First-principles data

At the MS1 level, Ca₆Se₃Te₂S (space group C2/m) shows an enthalpy of formation of -2.00 eV atom⁻¹. According to LAK, frankdicksonite (BaF₂) (input structure in space group C2/m) (remark: doubtful: it includes the strain energy of another functional's geometry) has an enthalpy of formation of -4.29 eV atom⁻¹. In the lab, it shows a formation enthalpy of -1207.1 kJ/mol (298 K). At the PBEsol level, TaW2Mo5 (space group I4/mmm) shows an enthalpy of formation of -0.07 eV atom⁻¹. According to RPA@r²SCAN, B4AsN3 (space group P-43m) has an enthalpy of formation of -0.30 eV atom⁻¹. According to HSE06, Zn₄OTeS₂ (space group P4̄2m) (remark: doubtful: it includes the strain energy of another functional's geometry) has an enthalpy of formation of -0.84 eV atom⁻¹. According to RPA@r²SCAN, TiHfN₂O (space group I4mm) has an enthalpy of formation of -2.06 eV atom⁻¹. According to MACE-MPA-0 (machine-learned potential), Ga3BNSb3 (space group Cm) (remark: doubtful: it relaxed to a cell whose proportions differ from the given one's by over 8%) has an enthalpy of formation of 0.09 eV atom⁻¹. At the RPA@r²SCAN level, Li₂O (space group P4₂/mnm) (initial symmetry Pnnm) (remark: doubtful: it includes the strain energy of another functional's geometry) shows an enthalpy of formation of -1.97 eV atom⁻¹. As measured, Li2O (cubic, Fm-3m) has a formation enthalpy of -597.9 kJ/mol (298.15 K). According to r²SCAN+SOC, GePb₃C₃Sn (space group Cm) has an enthalpy of formation of 1.10 eV atom⁻¹. According to rSCAN, Pd₂BaP₂ (space group I4/mmm) (remark: doubtful: it includes the strain energy of another functional's geometry) has an enthalpy of formation of -0.81 eV atom⁻¹. At the r2SCAN level, Ni₂MgO₃ (space group C2/m) shows an enthalpy of formation of -1.78 eV atom⁻¹. According to r2SCAN, AuMgRbSe₂ (space group Cmme) has an enthalpy of formation of -1.11 eV atom⁻¹.